Calculated properties

| compound | symmetry | method | average volume per atom [Å^3/atom] |
|---|---|---|---|
| Mg2TeS | Cm | r2SCAN meta-GGA | 27.6 |
| Nb₆CuAs₂ | No. 189 | GGA-PBEsol | 16.4 |